DFT results

Within r²SCAN+U, NiMnF6(01-12) [No. 148] (top layer F, then 2 F) is found to have an isotropic surface stress f (tensile positive) of 0.4 N/m.
Mn5SiB2(001) [No. 140] (top layer a half-occupied layer of Si, then 2 Mn) was studied in r2SCAN, where its isotropic surface stress f (tensile positive) equals 1.0 N/m.
CeMnGe(001) [No. 129] (top layer Ce, then Ge) was studied in r2SCAN, where its isotropic surface stress f (tensile positive) equals 0.9 N/m.
Within r2SCAN, the (10-10) surface of SrRhTeO6 [P-31c] (ending in Te (out of RhTe) over half a plane of O, half a plane of O, Rh (out of RhTe) and Sr2O4) is found to have an isotropic surface stress f (tensile positive) of 0.7 N/m.
Within r2SCAN, FeSi-type osmium monosilicide(100) [No. 198] (top layer Os, then Si) is found to have an isotropic surface stress f (tensile positive) of 4.7 N/m.
YZnPO(0001) [No. 166] (top layer Zn, then P) was studied in r2SCAN, where its isotropic surface stress f (tensile positive) equals -0.1 N/m.
Within r2SCAN, VW3(100) [No. 225] (top layer a half-occupied layer of VW, then 2 W) is found to have an isotropic surface stress f (tensile positive) of 2.8 N/m.
Within r2SCAN, TbPt2Sn(10-10) [No. 194] (top layer a half-occupied layer of Sn, then TbPt2) is found to have an isotropic surface stress f (tensile positive) of 1.4 N/m.
Within r2SCAN, Y2PdSi2(20-1) [No. 12] (top layer Y, then Si, Y and Si) is found to have an isotropic surface stress f (tensile positive) of 0.4 N/m.
Tl2PdSe2(100) [No. 55] (top layer Se, then Tl) was studied in r²SCAN+rVV10, where its isotropic surface stress f (tensile positive) equals 0.7 N/m.
LaAg2(001) [No. 74] (top layer La, then 2 Ag) was studied in r2SCAN, where its isotropic surface stress f (tensile positive) equals 0.5 N/m.
PbTe3(111) [No. 123] (top layer a half-occupied layer of PbTe, then 2 Te) was studied in r²SCAN+rVV10, where its isotropic surface stress f (tensile positive) equals 0.0 N/m.
Within r2SCAN, TaRh2(001) [No. 62] (top layer Rh, then Ta) is found to have an isotropic surface stress f (tensile positive) of 2.7 N/m.
LuCu2Si2(101) [No. 139] (top layer a half-occupied layer of Lu, then Cu) was studied in r2SCAN, where its isotropic surface stress f (tensile positive) equals 0.5 N/m.
Within r2SCAN, the (0001) surface of Sc4RuCu2Ga [R-3m] (ending in half a plane of Ga over Sc) is found to have an isotropic surface stress f (tensile positive) of 1.4 N/m.
Within r2SCAN, CoPt4(001) [No. 139] (top layer Pt, then Pt and Co) is found to have an isotropic surface stress f (tensile positive) of 3.6 N/m.
NiTi2S4(100) [No. 12] (top layer a half-occupied layer of Ni, then 2 S) was studied in r2SCAN, where its isotropic surface stress f (tensile positive) equals -0.9 N/m.
BaSn5(0001) [No. 191] (top layer a half-occupied layer of Ba, then 2 Sn) was studied in r2SCAN, where its isotropic surface stress f (tensile positive) equals 0.2 N/m.
ordered MgTe0.75Se0.25(114) [No. 115] (top layer Mg4Te3Se, then Mg4Te3Se) was studied in r²SCAN+rVV10, where its isotropic surface stress f (tensile positive) equals 0.2 N/m.
nickel sulfarsenide(100) [No. 198] (top layer AsS, then 2 Ni) was studied in r2SCAN, where its isotropic surface stress f (tensile positive) equals 2.6 N/m.
Within r2SCAN, α-molybdenum disilicide(110) [No. 139] (top layer MoSi2, then MoSi2) is found to have an isotropic surface stress f (tensile positive) of 2.3 N/m.
Within r2SCAN, Zr3GaN(010) [No. 63] (top layer a half-occupied layer of Ga, then 2 Zr) is found to have an isotropic surface stress f (tensile positive) of 1.8 N/m.
Ti2V2Ru(101) [No. 139] (top layer Ti, then V) was studied in r2SCAN, where its isotropic surface stress f (tensile positive) equals 2.4 N/m.
The (111) surface of La3MgO [Pm-3m] (ending in half a plane of O over La3Mg) was studied in r²SCAN+rVV10, where its isotropic surface stress f (tensile positive) equals 0.0 N/m.